1. PbTiO₂S [P4/mmm, No. 123], at 7.5 GPa: PET-OMat-S (machine-learned potential) lowest optical phonon at the zone centre (negative if imaginary) -263.2 cm⁻¹
2. tetragonal HfO₂, +3% shear strain between [100] and [001]: AM05 energy relative to the unstrained cell 0.707 meV/atom, shear stress 0.674 GPa
3. Li2IrOsO6 [R-3], -3% biaxial strain in the (0001) plane, other dimensions held: GGA-PBE calculated band gap 0.00 eV
4. Ti₅SiN₈ [I4̄, No. 82], +2% uniaxial strain along [100]: HSEsol calculated smallest direct gap 2.221 eV
5. PbSi [I4̄m2, No. 119]: DFT-LDA density of states within about 0.2 eV of the Fermi level 0.497 states/eV per atom, mean Fermi velocity 11.54 10⁵ m/s
6. ordered YRe₂Si₀.₅Ge₀.₅C [Amm2, No. 38], -3.6% biaxial strain in the (001) plane: r²SCAN longest distance from C to its first shell of neighbours 1.946 Å, strain normal to the (001) plane 3.595 %
7. NbSSe [R3m, No. 160], -0.8% biaxial strain in the (0001) plane: PBE+D3(BJ) volume 19.4 Å³ per atom
8. Mg₃CuO₄ [Pm3̄m, No. 221], +1% biaxial strain in the (001) plane: r²SCAN density 4.461 g/cm³, mean distance to the nearest neighbour 2.081 Å, shortest distance from Cu to its first shell of neighbours 2.081 Å, longest distance from Cu to its first shell of neighbours 2.117 Å, strain normal to the (001) plane -0.729 %
9. ordered Ta₀.₃₇₅Nb₀.₆₂₅N [Imm2, No. 44], -2.4% uniaxial strain along [001]: GGA-PBE lattice constant a 3.001 Å, lattice constant b 22.46 Å, lattice constant c 5.033 Å, density 10.96 g/cm³, mean distance to the nearest neighbour 2.189 Å, shortest distance from Nb to its first shell of neighbours 2.194 Å
10. In2GaAlO6 [R3], -1% uniaxial strain along [0001]: optB88-vdW mean electron effective mass 0.24 electron masses
11. Pb2AlTaO6 [P4/mmm], +1% biaxial strain in the (001) plane: HSE06@PBE calculated band gap 2.93 eV
12. CoAuSn8 [C222]: GGA-PBE formation energy -0.01 eV per atom